Calculated properties

| Compound | Symmetry | System | Theory | Remark | Result |
|---|---|---|---|---|---|
| CsC | Pnma | (010) surface, 9.8 Å film | PBEsol | doubtful: the cells may differ in a second way, such as a distortion that only some of them made, so their differences needn't come from the stated change | valence band maximum below the vacuum level 2.85 eV |
| K2Cu3Se4O12 | P-1 | P substituting for O (site 5 of 6), 1 in 24 | r2SCAN | - | net spin magnetization integrated over the cell 7 μB; highest spin magnetic moment among all atomic sites 0.721 μB |
| In4AlN5 | I-4m2 | (100) surface, 6.9 Å film | r2SCAN | doubtful: the cells may differ in a second way, such as a distortion that only some of them made, so their differences needn't come from the stated change | electron affinity (EA) 4.55 eV |
| Sr₂SbAsO₆ | C2/m, No. 12 | - | PBEsol+D3 | doubtful: it includes the strain energy of another functional's geometry | formation energy referenced to the C2/m phases of SrSbO₃ and SrAsO₃ -6.491 meV/atom |
| Mn₅Ir (101̄0) | P6̄2m, No. 189 | slab thickness = 7.6 Å | PBEsol | - | density of states N(E) averaged over approximately EF ± 0.2 eV 1.341 states/eV per atom |
| Fe₄Co₂PtNi | P4/mmm, No. 123 | neutral Fe-on-Co antisite defect, 32-atom supercell, referenced to the pure elements | PBEsol | - | defect formation enthalpy ΔHf 0.17 eV |
| ordered SnS₀.₅Se₀.₅ | R3m, No. 160 | Ga atom occupying a Sn lattice site (next to 3 S), 1 of 14 replaced | vdW-DF-cx | doubtful: it includes the strain energy of another functional's geometry | substitutional energy 0.27 eV |
| Ti9ZnIn2 | P4/mmm | neutral Zn-on-Ti antisite (site 2 of 4), 24-atom cell | r2SCAN | - | density of states N(E) averaged over approximately EF ± 0.4 eV 1.177 states/eV per atom |
| HfNi₉Si₂ | P4/mmm, No. 123 | neutral Hf vacancy, 48-atom supercell, referenced to the pure elements | r2SCAN | - | defect formation enthalpy ΔHf 4.03 eV |
| La₂Pd₂Au₃ | C2/m, No. 12 | neutral B at an interstitial site, 28-atom supercell | r2SCAN+D3(BJ) | - | density of states N(E) averaged over approximately EF ± 0.4 eV 0.484 states/eV per atom |
| NaRhF₆ (001) | Fm3̄m, No. 225 | slab thickness = 4.2 Å | r2SCAN+rVV10 | - | magnetization M 0.25 μB per atom |
| Hf2NbVN4 | P3m1 | - | PBEsol | - | density of states N(E) averaged over approximately EF ± 0.4 eV 0.375 states/eV per atom |